| Formula | Space group | Functional | Remark | Result |
|---|---|---|---|---|
| NaAgXeO2 | P21/c | r2SCAN | - | calculated band gap 1.16 eV |
| AgMg3Sb3 | #187 | r2SCAN+rVV10 | - | calculated band gap 0.00 eV |
| Lu5B9O21 | P2/c | r2SCAN | - | density 6.81 g/cm³; energy above competing phases 50 meV/atom; cohesive energy 6.94 eV/atom |
| BiOF | P42/m | r2SCAN | - | formation energy -1.87 eV per atom |
| Sr4CoN3 | P42/mmc | r2SCAN | the magnetic order is undecided | largest atomic moment 2.01 μB; magnetisation 0.19 T; size of the spin polarisation at Fermi level 24 % |
| Mo7B2 | C2/m | r2SCAN | - | density 9.48 g/cm³; energy above competing phases 105 meV/atom; cohesive energy 5.88 eV/atom; states at Fermi level 0.59 per eV per atom |
| Cr5VO10 | P1 | r2SCAN+U | the magnetic order is undecided | largest atomic moment 2.37 μB; magnetisation 1.10 T; size of the spin polarisation at Fermi level 100 %; lead of parallel spins over the best other order 3 meV per magnetic atom |
| Au5CuSe3 | #11 | r2SCAN+rVV10 | - | density 10.27 g/cm³; energy above competing phases 103 meV/atom; cohesive energy 3.46 eV/atom; states at Fermi level 0.01 per eV per atom |